DFT results

crystal  space group  case  theory  result
orthorhombic KYCdO<sub>3</sub>  Cmcm  -  r²SCAN+rVV10  net magnetization 0.00 μB/atom
LuFeBe4  P-6m2  no spin  r2SCAN  formation energy -0.01 eV per atom